According to HSE06 on r²SCAN geometries, an O atom (bonded to 4 Zn; 3.40 Å from the defect) at an O vacancy (charge 0; the missing O was bonded to 2 In and 2 Zn; nearest metals Zn at 1.8 Å, In at 2.2 Å, In at 2.2 Å, Zn at 2.4 Å and Zn at 3.1 Å) in amorphous In-Zn-O with In:Zn = 1:3 (remark: such values missed their lab check; a learned potential made the glass; it may ionize in a larger cell) has an oxygen-17 quadrupolar coupling C_Q of -2.66 MHz.

According to HSE06 on r²SCAN geometries, an O atom (bonded to 1 In and 2 Ga; 3.61 Å from the defect) (the higher in coupling of 2 such) at an O vacancy with one H 2.7 Å away (charge -1; as H on metal; the missing O was bonded to 1 In and 2 Ga; the metals nearest to the vacant site are Ga at 0.8 Å, In at 2.3 Å, Ga at 2.8 Å, Ga at 3.2 Å and Ga at 3.5 Å) in amorphous In-Ga-O with In:Ga = 1:2 (remark: such values missed their lab check; a learned potential made the glass; metals trap two of the electrons, and in HSE06 such forms are almost never as stable as charge +1) has an oxygen-17 quadrupolar coupling C_Q of 6.31 MHz.

According to r2SCAN, an O atom (bonded to 2 In and 1 Zn; to 2 In and 2 Zn without the defect; 2.23 Å from the defect) at an O vacancy (charge +2; the missing O was bonded to 2 In and 1 Ga; nearest metals In at 2.3 Å, In at 2.3 Å, Ga at 3.2 Å, Ga at 3.3 Å and Ga at 3.3 Å) in amorphous oxide with a metal composition of In:Ga:Zn = 1:1:2 (remark: such values missed their lab check; a learned potential made the glass; includes a lasting rearrangement of the glass) has an oxygen-17 quadrupolar coupling C_Q of 6.37 MHz and a η<sub>Q</sub> of 0.67.

At the HSE06 on r²SCAN geometries level, an O atom (bonded to 1 Ga and 3 Zn at 1.87 to 2.15 Å) (the lower in coupling of 2 such) in amorphous Ga-Zn-O with Ga:Zn = 1:2 (defect-free quenched configuration #5) (remark: such values missed their lab check; a learned potential made the glass) shows an oxygen-17 quadrupolar coupling C_Q of -3.63 MHz.